DFT results

We ran r2SCAN meta-GGA on orthorhombic Ca₂Zr₃Ge₄ in Pnma, No. 62 and found that its enthalpy of formation is -0.78 eV per atom. When monoclinic CdZn₂S₃ in Cc, No. 9 is calculated with r2SCAN+rVV10, the enthalpy of formation is -0.90 eV per atom. When orthorhombic Li₂CuSiS₄ in Pmn2₁, No. 31 is calculated with r2SCAN meta-GGA, the enthalpy of formation is -0.92 eV per atom. We ran r2SCAN meta-GGA on orthorhombic NaLaTi₂O₆ in Cmcm, No. 63 and found that its enthalpy of formation is -3.32 eV per atom.